Computed values

formula	system	theory	result
pair of neutral As and Sr atoms in vacuum	most stable electronic state found	scalar-relativistic r2SCAN	energy of the highest occupied orbital at an internuclear distance of 0.3 Å -3.84 eV; energy of the highest occupied orbital at an internuclear distance of 0.35 Å -3.31 eV; energy of the highest occupied orbital at an internuclear distance of 0.4 Å -2.73 eV; energy of the highest occupied orbital at an internuclear distance of 0.45 Å -3.32 eV; energy of the highest occupied orbital at an internuclear distance of 0.5 Å -4.02 eV; energy of the highest occupied orbital at an internuclear distance of 0.6 Å -3.32 eV
pair of neutral Mo and Cd atoms in vacuum	most stable electronic state found	scalar-relativistic r2SCAN	energy of the highest occupied orbital at an internuclear distance of 1.4 Å -4.19 eV; energy of the highest occupied orbital at an internuclear distance of 1.5 Å -3.87 eV; energy of the highest occupied orbital at an internuclear distance of 1.6 Å -3.67 eV; energy of the highest occupied orbital at an internuclear distance of 1.8 Å -3.65 eV; energy of the highest occupied orbital at an internuclear distance of 2 Å -3.83 eV; energy of the highest occupied orbital at an internuclear distance of 2.2 Å -3.97 eV
pair of neutral Fe and Rh atoms in vacuum	most stable electronic state found	scalar-relativistic r2SCAN	energy of the highest occupied orbital at an internuclear distance of 2 Å -4.35 eV
pair of neutral H and W atoms in vacuum	most stable electronic state found	scalar-relativistic r2SCAN	energy of the highest occupied orbital at an internuclear distance of 0.07 Å -4.77 eV; energy of the highest occupied orbital at an internuclear distance of 0.1 Å -4.79 eV; energy of the highest occupied orbital at an internuclear distance of 0.125 Å -4.78 eV; energy of the highest occupied orbital at an internuclear distance of 0.15 Å -4.75 eV; energy of the highest occupied orbital at an internuclear distance of 0.2 Å -4.73 eV; energy of the highest occupied orbital at an internuclear distance of 0.25 Å -4.71 eV
pair of neutral B and Tl atoms in vacuum	most stable electronic state found	scalar-relativistic r2SCAN	energy of the highest occupied orbital at an internuclear distance of 1.1 Å -5.89 eV; energy of the highest occupied orbital at an internuclear distance of 1.2 Å -5.90 eV; energy of the highest occupied orbital at an internuclear distance of 1.3 Å -5.86 eV; energy of the highest occupied orbital at an internuclear distance of 1.4 Å -5.78 eV; energy of the highest occupied orbital at an internuclear distance of 1.5 Å -5.67 eV; energy of the highest occupied orbital at an internuclear distance of 1.6 Å -5.53 eV
an isolated pair of neutral Mo and Hf atoms	lowest electronic state found	scalar-relativistic r2SCAN	energy of the highest occupied orbital at an internuclear distance of 1.4 Å -3.41 eV; energy of the highest occupied orbital at an internuclear distance of 1.5 Å -3.00 eV; energy of the highest occupied orbital at an internuclear distance of 1.6 Å -3.52 eV; energy of the highest occupied orbital at an internuclear distance of 1.8 Å -3.53 eV; energy of the highest occupied orbital at an internuclear distance of 2 Å -3.77 eV; energy of the highest occupied orbital at an internuclear distance of 2.2 Å -3.58 eV
pair of neutral O and Zn atoms in vacuum	most stable electronic state found	scalar-relativistic r2SCAN	energy of the highest occupied orbital at an internuclear distance of 0.125 Å -4.84 eV; energy of the highest occupied orbital at an internuclear distance of 0.15 Å -5.73 eV; energy of the highest occupied orbital at an internuclear distance of 0.2 Å -5.46 eV; energy of the highest occupied orbital at an internuclear distance of 0.25 Å -4.95 eV; energy of the highest occupied orbital at an internuclear distance of 0.3 Å -4.59 eV; energy of the highest occupied orbital at an internuclear distance of 0.35 Å -7.48 eV
an isolated pair of neutral Kr and Cs atoms	lowest electronic state found	scalar-relativistic r2SCAN	energy of the highest occupied orbital at an internuclear distance of 2.2 Å -2.21 eV; energy of the highest occupied orbital at an internuclear distance of 2.4 Å -2.17 eV; energy of the highest occupied orbital at an internuclear distance of 2.6 Å -2.16 eV; energy of the highest occupied orbital at an internuclear distance of 2.8 Å -2.16 eV; energy of the highest occupied orbital at an internuclear distance of 3 Å -2.16 eV; energy of the highest occupied orbital at an internuclear distance of 3.25 Å -2.18 eV
pair of neutral Na and P atoms in vacuum	most stable electronic state found	scalar-relativistic r2SCAN	energy of the highest occupied orbital at an internuclear distance of 1.4 Å -4.51 eV; energy of the highest occupied orbital at an internuclear distance of 1.5 Å -4.44 eV; energy of the highest occupied orbital at an internuclear distance of 1.6 Å -4.21 eV; energy of the highest occupied orbital at an internuclear distance of 1.8 Å -3.83 eV; energy of the highest occupied orbital at an internuclear distance of 2 Å -3.58 eV; energy of the highest occupied orbital at an internuclear distance of 2.2 Å -3.83 eV
pair of neutral Na and Si atoms in vacuum	most stable electronic state found	scalar-relativistic r2SCAN	energy of the highest occupied orbital at an internuclear distance of 0.35 Å -4.89 eV; energy of the highest occupied orbital at an internuclear distance of 0.4 Å -5.08 eV; energy of the highest occupied orbital at an internuclear distance of 0.45 Å -5.29 eV; energy of the highest occupied orbital at an internuclear distance of 0.5 Å -5.53 eV; energy of the highest occupied orbital at an internuclear distance of 0.6 Å -4.97 eV; energy of the highest occupied orbital at an internuclear distance of 0.7 Å -4.17 eV
an isolated pair of neutral Na and Kr atoms	lowest electronic state found	scalar-relativistic r2SCAN	energy of the highest occupied orbital at an internuclear distance of 1.8 Å -2.65 eV; energy of the highest occupied orbital at an internuclear distance of 2 Å -2.63 eV; energy of the highest occupied orbital at an internuclear distance of 2.2 Å -2.64 eV; energy of the highest occupied orbital at an internuclear distance of 2.4 Å -2.68 eV; energy of the highest occupied orbital at an internuclear distance of 2.6 Å -2.73 eV; energy of the highest occupied orbital at an internuclear distance of 2.8 Å -2.79 eV
pair of neutral Te and Os atoms in vacuum	most stable electronic state found	scalar-relativistic r2SCAN	energy of the highest occupied orbital at an internuclear distance of 0.4 Å -5.64 eV; energy of the highest occupied orbital at an internuclear distance of 0.45 Å -5.22 eV; energy of the highest occupied orbital at an internuclear distance of 0.5 Å -4.87 eV; energy of the highest occupied orbital at an internuclear distance of 0.6 Å -2.55 eV; energy of the highest occupied orbital at an internuclear distance of 0.7 Å -3.32 eV; energy of the highest occupied orbital at an internuclear distance of 0.8 Å -4.07 eV